We ran ωB97M-V/SMD//B3LYP-D4 on the second transition state in the aqueous cleavage of the B-O bond of [B(OH)2F-OSiH3]⁻ (a cluster model of borosilicate glass) by acid hydrolysis with H3O⁺ (3 further explicit waters, etchant at 1 mol/L, dissociative path; at this point: B-O forms) and found that its intrinsic atomic orbital charge on the central B is 1.00 e, its intrinsic atomic orbital charge on the leaving O is -0.90 e and its B-O Wiberg bond order (forming bond) is 0.24.

When the second transition state in the aqueous cleavage of the B-F bond of [B(OH)3-F]⁻ by OH⁻ (3 further explicit waters, etchant at 1 mol/L, dissociative path; at this point: B-O forms and H transfer) is calculated with ωB97M-V/SMD//B3LYP-D4 (remark: continuum solvation is poor at so high a charge), the intrinsic atomic orbital charge on the central B is 0.90 e, the intrinsic atomic orbital charge on the leaving F is -0.74 e and the B-O Wiberg bond order (forming bond) is 0.31.